Computed values

Compound & Space group & Case & Method & Result \\
\hline
La$_{3}$Zn$_{2}$Ga & #123 & biaxially strained by +1.5% in the (100) plane & r²SCAN+SOC & cell volume per atom 27.0 Å³/atom \\
Ga$_{2}$PSb & #156 & uniaxial [1$\bar{1}$00] strain of -0.5% & DFT-PBEsol & density of states N(E) averaged over approximately E$_{F}$ ± 0.2 eV 0.054 states/eV per atom; elastic strain energy 0.181 meV/atom; applied uniaxial stress (σ > 0 for tension) -0.482 GPa \\